Calculated properties

According to DFT-PBEsol, TaNbP2 in Pc (+2% biaxial strain in the (001) plane) has an energy relative to the unstrained structure of 14.76 meV per atom and an average in-plane normal stress (+ tensile, − compressive) of 7.640 GPa.
At the DFT-PBE level, ZrTi2Co3P3 in Ima2 shows a net magnetization of 0.0 μB per atom.
At the DFT-PBE level, the indium aluminum nitride In2AlN3 in I-4m2 (remark: without LO-TO splitting) shows a top zone-centre optical mode of 627 cm⁻¹.
At the DFT-PBEsol level, the yttrium scandium tantalum oxide YScTa2O8 in P2 shows a minimum first-shell distance around Ta of 1.889 angstrom and a longest Ta bond length in the first coordination shell of 2.178 angstrom.